crystal; space group; functional; net spin moment [μ_B/atom]
In2Cu2TeS3; C2, no. 5; HSE06 hybrid DFT; 0.00
SrAl4O7 (strontium dialuminate); C2/c, no. 15; r2SCAN meta-GGA; 0.00